Simulation summary

According to r2SCAN+rVV10, NaLa3Te4 (space group I4/mmm) has a net magnetization of 0.00 μ_B/atom.
According to r2SCAN+U, Ra4MnTiO8 (space group Cmmm) has a net magnetization of 0.00 μ_B/atom.
According to r2SCAN, TbPdIn (space group P-62m) (remark: 4f moments left out) has a net magnetization of 0.00 μ_B/atom.
According to HSE06, Li2SnSe3 (space group Cc) has a net magnetization of 0.00 μ_B/atom.
According to r2SCAN+rVV10, 1T-ZrTe2 has a net magnetization of 0.00 μ_B/atom.
At the r2SCAN level, Y2Ge5 (space group Pmmn) shows a net magnetization of 0.00 μ_B/atom.
At the HSE06 level, AgCuAl2Te4 (space group I-4) shows a net magnetization of 0.00 μ_B/atom.
At the HSE06 level, MgCd2O3 (space group Cmc21) shows a net magnetization of 0.00 μ_B/atom.
At the HSE06 level, Mg30CdZnO32 (space group P4/mmm) shows a net magnetization of 0.00 μ_B/atom.
According to r2SCAN, Y6In2O (space group Fm-3m) (remark: the magnetic order is undecided) has a net magnetization of 0.39 μ_B/atom.
At the HSEsol level, MgZn2Se3 (space group Cc) shows a net magnetization of 0.00 μ_B/atom.
According to r2SCAN+rVV10, Cu3TaTe2S2 (space group Cmm2) has a net magnetization of 0.00 μ_B/atom.
At the r2SCAN level, Tb2CoOs3 (space group R-3m) (remark: 4f moments left out) shows a net magnetization of 0.19 μ_B/atom.
According to r2SCAN, Mn6Co5Ge (space group P3m1) has a net magnetization of 1.58 μ_B/atom.
According to r2SCAN, ZrMoMn (space group Imma) has a net magnetization of 0.00 μ_B/atom.
According to HSE06, Cu3In2GaS6 (space group C2) has a net magnetization of 0.00 μ_B/atom.